When the reaction O-H* + MoO2Cl2 → O-MoO2Cl* + HCl at a full inhibitor layer of (dimethylamino)dimethyl(octyl)silane (bound by SiMe2(nOct)(NMe2) + H* → SiC10H23* + C2H7N; 2.7 per nm²), less one molecule per cell, on amorphous Al2O3 with 7.2 OH per nm² (1.11 nm² cell) is calculated with r2SCAN+rVV10 (remark: one patch of a glass that a learned potential made; the slab has a lower form), the Bader charge of the reacting O atom at the transition state is -1.40 e, the Bader charge of the reacting H atom at the transition state is 0.61 e, the Bader charge of the reacting Mo atom at the transition state is 2.60 e and the Bader charge of the reacting Cl atom at the transition state is -0.69 e.